Simulation summary

wurtzite AlN (space group P63mc, hexagonal), Ca_{Al}-Ca_{Al} associate, charge +1, spin 3/2, about C1 symmetry, nucleus: Al with 4 N at 1.86 to 1.90 Å, 3.92 Å from the atom with the most spin by PBEsol on HSE06 geometries (remark: the ground state is unsure) → ²⁷Al quadrupolar coupling constant 5.08 MHz, local spin population from Voronoi analysis -0.002 electrons